Relaxed structures from a DFT study of Mn on B's site at the P core of the 30° Shockley partial in BP (F-43m)

They can include metastable forms and reference structures, such as a clean host or a free molecule. Learned potentials proposed many of the starting structures, and made any amorphous part.

The defect in the dipole's cell (B287MnP288, net moment 2 μB), relaxed in r2SCAN:
576
Lattice="17.1489 -15.7539 0.7958 16.2748 15.7539 -0.6512 0 0 12.8304" pbc="T T T"
P 10.015 7.55 -0.246
B 11.885 8.195 -0.156
B 23.001 8.195 -0.204
B 13.823 2.946 -0.058
P 13.776 4.911 -0.107
P 19.34 4.911 -0.087
B 15.629 5.562 -0.086
B 21.177 5.574 -0.129
P 15.611 7.526 -0.096
P 21.161 7.529 -0.139
B 17.464 8.176 -0.091
P 17.467 10.139 -0.067
P 11.896 10.169 -0.134
B 13.769 10.808 -0.073
B 19.318 10.787 -0.087
B 12.112 0.317 0.049
P 17.549 2.29 -0.021
B 19.382 2.95 -0.044
P 13.811 12.774 -0.005
P 19.332 12.751 -0.029
B 15.681 13.43 0.023
P 10.301 -0.366 0.079
B 10.371 -2.331 0.197
B 21.471 -2.281 0.21
B 8.574 -4.987 0.341
P 8.568 -3.045 0.303
P 23.421 -5.547 0.363
P 25.294 -2.86 0.408
P 6.726 -5.618 0.458
B 25.292 -4.864 0.451
B 4.893 -2.348 0.586
B 27.21 -2.253 0.732
B 3.071 0.348 0.854
P 4.793 -0.373 0.975
P 32.945 -0.337 0.952
B 31.136 0.336 0.985
P 3.354 2.321 0.999
P 27.366 -0.284 1.094
B 5.261 2.988 1.106
P 5.304 4.949 1.143
B 27.601 3.022 1.231
P 27.622 4.963 1.256
B 7.198 5.556 1.263
B 9.075 8.216 1.325
P 9.145 2.255 1.421
P 25.77 2.394 1.41
P 10.969 4.908 1.421
B 23.938 5.609 1.368
P 23.928 7.55 1.37
B 11.005 2.936 1.481
B 22.144 2.967 1.501
P 16.564 4.907 1.527
P 22.109 4.927 1.461
B 12.831 5.565 1.479
B 18.409 5.561 1.517
P 12.818 7.535 1.464
P 18.389 7.521 1.508
B 14.68 8.183 1.505
B 20.234 8.175 1.478
P 14.69 10.15 1.531
P 20.233 10.13 1.497
B 16.55 10.8 1.549
P 7.519 -0.464 1.574
B 9.299 0.296 1.629
B 20.408 0.333 1.638
P 14.768 2.289 1.569
P 20.32 2.297 1.56
B 16.61 2.945 1.57
P 16.584 12.766 1.614
B 18.435 13.43 1.609
P 13.035 -0.338 1.673
P 18.577 -0.329 1.666
P 24.077 -0.275 1.666
B 14.862 0.325 1.658
P 14.963 -13.434 1.764
B 16.82 -12.771 1.765
P 16.868 -10.807 1.816
B 18.729 -10.154 1.84
B 15.039 -7.53 1.841
P 15.024 -5.57 1.823
B 16.868 -4.914 1.817
P 11.29 -2.974 1.807
P 16.825 -2.951 1.766
B 13.115 -2.302 1.76
B 18.668 -2.293 1.768
B 13.189 -10.14 1.854
P 13.194 -8.186 1.865
P 18.747 -8.186 1.855
B 9.501 -7.557 1.946
B 20.61 -7.535 1.899
P 9.492 -5.611 1.935
P 20.604 -5.563 1.874
B 11.323 -4.934 1.859
B 22.465 -4.902 1.932
P 22.432 -2.928 1.862
B 7.616 -2.387 1.907
B 24.284 -2.233 1.923
P 24.359 -8.205 2.035
B 25.763 0.535 1.987
P 26.235 -5.547 2.099
B 5.799 -4.979 2.088
P 5.804 -3.03 2.128
B 28.118 -4.92 2.255
P 28.153 -2.948 2.325
B 30.053 -2.313 2.403
P 2.207 -0.337 2.436
B 0.406 0.336 2.463
B 5.947 0.315 2.451
P 30.236 -0.334 2.573
B 28.46 0.337 2.643
P 6.195 2.277 2.698
P 28.513 2.33 2.78
B 8.129 2.876 2.942
P 8.135 4.877 2.91
B 26.701 5.622 2.877
B 24.842 3.115 2.975
P 24.843 5.016 2.967
B 10.009 5.553 2.992
P 10.008 7.542 2.963
B 23.005 8.181 3.002
P 11.965 2.28 3.123
P 23.059 2.334 3.11
B 13.816 2.943 3.15
P 13.773 4.909 3.101
P 19.343 4.909 3.12
B 15.627 5.561 3.122
B 21.182 5.57 3.077
P 15.611 7.526 3.112
P 21.162 7.525 3.067
B 11.88 8.192 3.054
B 17.465 8.178 3.116
P 17.471 10.142 3.141
P 11.892 10.169 3.077
B 13.766 10.808 3.139
B 19.323 10.795 3.121
B 12.07 0.315 3.249
B 23.093 0.355 3.215
P 17.552 2.289 3.185
B 19.387 2.947 3.162
P 13.806 12.775 3.209
P 19.351 12.761 3.18
B 15.676 13.431 3.238
P 10.241 -0.362 3.272
P 15.803 -0.331 3.274
P 21.307 -0.316 3.276
B 17.638 0.326 3.261
P 17.716 -13.435 3.364
B 14.072 -12.762 3.393
B 19.593 -12.769 3.399
P 14.104 -10.802 3.44
B 15.952 -10.148 3.428
P 15.964 -8.186 3.442
P 17.805 -5.568 3.432
B 14.091 -4.917 3.422
P 14.048 -2.955 3.372
P 19.616 -2.949 3.397
B 10.348 -2.323 3.405
B 15.884 -2.295 3.355
B 21.461 -2.28 3.421
P 19.649 -10.804 3.452
B 21.523 -10.152 3.523
P 10.427 -8.191 3.534
P 21.546 -8.181 3.525
B 12.268 -7.533 3.477
B 17.817 -7.532 3.452
P 12.252 -5.578 3.458
B 19.657 -4.914 3.456
P 8.539 -3.011 3.514
B 23.42 -7.536 3.607
P 23.423 -5.548 3.571
B 8.561 -4.965 3.55
P 25.305 -2.872 3.61
P 6.723 -5.623 3.663
B 25.296 -4.869 3.656
B 4.926 -2.344 3.792
B 27.233 -2.265 3.922
B 25.797 0.531 3.875
P 5.035 -0.367 4.008
B 3.211 0.328 4.033
P 27.473 -0.297 4.194
P 32.918 -0.336 4.191
B 31.106 0.335 4.225
P 3.368 2.309 4.197
B 5.265 2.955 4.284
P 5.309 4.927 4.338
B 27.615 3.028 4.406
P 27.627 4.966 4.449
P 25.793 2.389 4.475
B 7.193 5.553 4.472
B 9.071 8.215 4.535
P 9.127 2.246 4.625
P 10.963 4.9 4.628
B 23.937 5.609 4.601
P 23.927 7.55 4.595
B 10.995 2.927 4.686
B 22.14 2.968 4.719
P 16.563 4.906 4.733
P 22.107 4.927 4.677
B 12.826 5.56 4.685
B 18.408 5.56 4.723
P 12.816 7.531 4.671
P 18.389 7.519 4.714
B 14.68 8.18 4.712
B 20.233 8.172 4.684
P 14.692 10.147 4.738
P 20.232 10.126 4.705
P 24.18 -0.269 4.762
P 14.765 2.287 4.773
P 20.317 2.297 4.775
B 16.609 2.943 4.776
B 16.553 10.799 4.756
P 16.592 12.764 4.819
B 18.45 13.424 4.813
P 13.017 -0.34 4.873
P 18.572 -0.33 4.885
B 9.301 0.297 4.855
B 14.853 0.324 4.859
B 20.394 0.332 4.865
P 14.957 -13.433 4.981
B 16.816 -12.768 4.981
P 16.865 -10.805 5.028
B 15.039 -7.53 5.047
P 15.024 -5.571 5.028
B 16.869 -4.915 5.024
P 11.281 -2.974 5.011
P 16.826 -2.952 4.972
B 13.108 -2.304 4.965
B 18.667 -2.294 4.976
B 18.727 -10.15 5.053
B 13.191 -10.138 5.057
P 13.196 -8.185 5.069
P 18.747 -8.183 5.065
B 20.61 -7.529 5.111
P 9.488 -5.608 5.141
P 20.606 -5.558 5.083
B 11.32 -4.934 5.065
B 22.47 -4.896 5.139
P 22.443 -2.919 5.066
B 24.307 -2.225 5.113
P 24.356 -8.209 5.244
B 9.498 -7.556 5.153
B 7.627 -2.428 5.173
P 26.231 -5.547 5.309
B 5.799 -4.988 5.299
P 5.803 -3.047 5.346
P 7.634 -0.536 5.252
B 28.111 -4.916 5.467
P 28.142 -2.939 5.541
B 30.036 -2.308 5.617
P 2.276 -0.342 5.61
B 0.463 0.332 5.643
B 5.979 0.312 5.649
P 30.146 -0.323 5.81
B 28.306 0.361 5.882
P 6.203 2.271 5.894
P 28.467 2.338 5.992
P 8.135 4.872 6.118
B 26.709 5.599 6.077
B 8.129 2.872 6.152
B 24.903 2.96 6.174
P 24.876 4.932 6.169
B 10.008 5.55 6.2
P 10.008 7.539 6.17
B 23 8.186 6.209
P 11.964 2.276 6.33
P 23.084 2.314 6.311
P 13.772 4.907 6.307
P 19.339 4.909 6.327
B 15.627 5.56 6.329
B 21.176 5.571 6.285
P 15.61 7.524 6.319
P 21.159 7.524 6.275
B 11.88 8.189 6.26
B 17.464 8.175 6.324
P 17.469 10.139 6.349
P 11.894 10.165 6.281
B 13.768 10.807 6.342
B 19.321 10.788 6.33
B 23.226 0.358 6.397
P 17.549 2.289 6.391
B 13.816 2.941 6.356
B 19.382 2.949 6.369
P 13.812 12.774 6.409
P 19.349 12.752 6.389
B 15.683 13.43 6.437
P 10.25 -0.376 6.514
P 15.806 -0.333 6.472
P 21.378 -0.318 6.464
B 12.084 0.312 6.466
B 17.631 0.324 6.463
P 17.732 -13.437 6.566
B 14.05 -12.767 6.605
B 19.604 -12.778 6.601
P 14.095 -10.804 6.649
B 15.948 -10.15 6.638
P 17.806 -5.567 6.64
B 14.092 -4.921 6.626
P 14.052 -2.96 6.573
P 19.62 -2.945 6.603
B 10.354 -2.338 6.619
B 15.885 -2.297 6.558
B 21.471 -2.281 6.625
P 19.654 -10.811 6.656
B 21.528 -10.166 6.723
P 10.429 -8.211 6.733
P 15.962 -8.186 6.651
P 21.548 -8.19 6.731
B 12.269 -7.542 6.68
B 17.816 -7.532 6.661
P 12.255 -5.587 6.66
B 19.66 -4.911 6.665
B 23.419 -7.538 6.815
P 23.421 -5.548 6.78
B 8.568 -4.994 6.772
P 8.554 -3.056 6.76
P 25.293 -2.86 6.824
P 6.722 -5.633 6.873
B 25.291 -4.864 6.867
B 4.924 -2.356 6.996
B 27.209 -2.253 7.148
P 5.012 -0.374 7.182
B 3.208 0.321 7.234
P 32.954 -0.337 7.365
B 31.141 0.336 7.4
P 3.372 2.301 7.404
P 27.362 -0.283 7.51
B 5.271 2.943 7.491
P 5.312 4.916 7.544
B 27.6 3.023 7.645
P 27.622 4.964 7.668
B 7.193 5.549 7.68
B 9.072 8.212 7.74
P 9.13 2.228 7.84
P 25.769 2.394 7.826
P 10.963 4.897 7.836
B 23.938 5.603 7.782
P 23.929 7.541 7.783
B 10.998 2.921 7.893
B 22.144 2.966 7.916
P 16.565 4.906 7.941
P 22.108 4.924 7.876
B 12.827 5.559 7.893
B 18.409 5.559 7.932
P 12.815 7.531 7.878
P 18.388 7.517 7.922
B 14.679 8.18 7.919
B 20.232 8.166 7.893
P 14.689 10.148 7.945
P 20.23 10.117 7.913
P 14.773 2.288 7.978
P 20.319 2.296 7.974
B 16.613 2.944 7.983
B 16.551 10.798 7.963
P 16.587 12.765 8.025
B 18.443 13.42 8.019
P 13.069 -0.343 8.064
P 18.578 -0.33 8.077
P 24.075 -0.275 8.082
B 9.324 0.274 8.12
B 14.884 0.324 8.056
B 20.407 0.332 8.051
P 14.966 -13.433 8.181
B 16.824 -12.771 8.182
P 16.869 -10.808 8.233
P 15.024 -5.571 8.235
B 16.868 -4.914 8.231
P 11.306 -2.99 8.214
P 16.826 -2.951 8.178
B 13.128 -2.308 8.168
B 18.668 -2.293 8.181
B 18.731 -10.157 8.258
B 13.188 -10.14 8.268
P 13.194 -8.186 8.278
P 18.748 -8.188 8.272
B 15.038 -7.53 8.255
B 20.611 -7.537 8.317
P 9.508 -5.652 8.339
P 20.604 -5.565 8.292
B 11.331 -4.949 8.268
B 22.464 -4.901 8.348
P 22.432 -2.928 8.278
B 24.283 -2.232 8.338
B 9.509 -7.585 8.351
B 7.64 -2.481 8.404
B 25.761 0.535 8.404
P 24.357 -8.212 8.45
P 26.234 -5.549 8.513
B 5.799 -5.005 8.503
P 5.804 -3.072 8.544
B 28.117 -4.921 8.67
P 28.152 -2.948 8.739
P 7.665 -0.576 8.746
B 30.053 -2.313 8.816
P 2.272 -0.349 8.82
B 5.933 0.277 8.795
B 0.451 0.329 8.853
P 30.236 -0.334 8.985
B 28.46 0.338 9.057
P 6.204 2.243 9.103
P 28.512 2.332 9.195
P 8.136 4.868 9.325
B 26.702 5.615 9.292
B 8.135 2.863 9.363
B 24.841 3.114 9.392
P 24.843 5.014 9.383
B 10.01 5.549 9.407
P 10.008 7.54 9.377
B 23.005 8.168 9.419
P 11.985 2.28 9.533
P 23.058 2.334 9.525
P 13.778 4.911 9.514
P 19.342 4.907 9.535
B 15.63 5.562 9.536
B 21.181 5.566 9.493
P 15.611 7.525 9.526
P 21.161 7.519 9.484
B 11.88 8.19 9.468
B 17.463 8.174 9.531
P 11.892 10.168 9.491
B 19.316 10.781 9.536
B 12.18 0.317 9.646
B 23.091 0.354 9.631
P 17.553 2.289 9.599
B 13.828 2.947 9.561
B 19.387 2.946 9.577
P 17.466 10.135 9.555
B 13.766 10.807 9.552
P 19.338 12.739 9.591
P 13.806 12.775 9.621
B 15.677 13.429 9.648
P 10.408 -0.367 9.681
P 15.812 -0.332 9.685
P 21.305 -0.316 9.692
B 17.643 0.325 9.674
P 17.73 -13.441 9.775
B 14.072 -12.761 9.808
B 19.61 -12.787 9.813
B 15.952 -10.148 9.843
P 17.804 -5.568 9.848
B 14.095 -4.919 9.836
P 14.056 -2.959 9.785
P 19.614 -2.949 9.813
B 10.389 -2.353 9.816
B 15.889 -2.296 9.768
B 21.459 -2.28 9.836
P 14.103 -10.801 9.855
P 19.656 -10.818 9.865
B 21.531 -10.177 9.931
P 10.432 -8.202 9.949
P 15.963 -8.185 9.858
P 21.551 -8.195 9.939
B 12.271 -7.538 9.891
B 17.816 -7.532 9.867
P 12.259 -5.585 9.873
B 19.657 -4.914 9.872
P 8.605 -3.161 9.927
B 23.42 -7.539 10.021
P 23.423 -5.549 9.985
B 8.597 -5.064 9.963
P 25.305 -2.872 10.025
P 6.729 -5.643 10.08
B 25.296 -4.87 10.071
B 4.904 -2.39 10.171
B 27.233 -2.265 10.337
B 25.796 0.531 10.291
P 5.006 -0.433 10.361
B 3.215 0.307 10.453
P 27.473 -0.297 10.608
P 32.935 -0.338 10.587
B 31.117 0.334 10.628
P 3.381 2.289 10.62
B 5.282 2.914 10.71
B 27.615 3.028 10.823
P 5.318 4.91 10.757
P 25.793 2.389 10.891
P 27.627 4.966 10.868
B 7.199 5.551 10.887
B 9.073 8.215 10.949
P 7.876 -0.618 10.97
P 9.162 2.239 11.04
P 10.974 4.907 11.041
B 23.937 5.607 11.019
P 23.929 7.546 11.015
B 11.016 2.936 11.097
B 22.14 2.967 11.135
P 16.566 4.908 11.148
P 22.107 4.926 11.094
B 12.834 5.565 11.099
B 18.41 5.561 11.139
P 12.819 7.534 11.085
P 18.39 7.521 11.129
B 14.682 8.181 11.126
B 20.236 8.173 11.1
P 20.235 10.129 11.119
P 24.179 -0.269 11.178
B 9.502 0.289 11.24
P 14.773 2.289 11.19
P 20.316 2.297 11.191
B 16.613 2.945 11.191
P 14.691 10.147 11.152
B 16.55 10.797 11.17
P 16.585 12.762 11.232
B 18.439 13.418 11.225
P 13.06 -0.341 11.294
P 18.569 -0.329 11.303
B 14.879 0.325 11.279
B 20.391 0.332 11.282
P 14.96 -13.434 11.392
B 16.82 -12.772 11.391
P 16.867 -10.808 11.44
P 15.024 -5.57 11.445
B 16.868 -4.914 11.44
P 11.305 -2.986 11.431
P 16.825 -2.951 11.389
B 13.127 -2.307 11.382
B 18.666 -2.294 11.393
B 18.73 -10.156 11.464
B 13.191 -10.138 11.473
P 13.195 -8.185 11.487
P 18.748 -8.187 11.478
B 15.039 -7.53 11.463
B 20.612 -7.535 11.522
P 20.606 -5.561 11.496
B 11.331 -4.945 11.483
P 22.442 -2.92 11.481
B 7.691 -2.485 11.508
B 24.306 -2.225 11.528
B 9.508 -7.578 11.577
P 9.506 -5.644 11.566
B 22.47 -4.897 11.553
P 24.358 -8.209 11.656
P 26.232 -5.546 11.723
B 5.806 -4.978 11.714
P 5.818 -3.026 11.736
B 28.112 -4.915 11.882
P 28.144 -2.938 11.955
B 30.038 -2.308 12.031
P 2.252 -0.347 12.022
B 0.449 0.33 12.052
P 30.153 -0.324 12.218
Mn 6.304 0.116 12.298
B 28.31 0.361 12.293
P 28.468 2.338 12.407
P 6.249 2.386 12.386
P 8.158 4.899 12.53
B 26.71 5.6 12.501
B 8.178 2.906 12.576
B 24.903 2.961 12.591
P 24.876 4.932 12.587
B 10.025 5.566 12.613
P 11.975 2.282 12.747
P 23.084 2.314 12.727
B 23.226 0.358 12.813
P 15.804 -0.332 12.901
P 21.377 -0.318 12.881
B 17.629 0.325 12.887
P 17.729 -13.439 12.979
B 14.051 -12.768 13.018
B 19.602 -12.781 13.014
B 14.092 -4.92 13.047
P 14.052 -2.958 12.997
P 19.62 -2.945 13.019
B 15.886 -2.296 12.979
P 14.095 -10.804 13.064
P 19.654 -10.813 13.069
B 15.949 -10.151 13.051
B 21.529 -10.17 13.136
P 15.962 -8.186 13.066
P 21.549 -8.19 13.142
B 12.269 -7.541 13.101
B 17.816 -7.532 13.074
P 12.255 -5.585 13.084
P 17.805 -5.567 13.055
B 19.66 -4.912 13.078
P 10.429 -8.209 13.162
B 23.42 -7.538 13.228
